{"formula": "Sc3AlAsS3", "sg": "Immm", "xc": "PET-OMAD-S (machine-learned potential)", "B0 [GPa]": 86}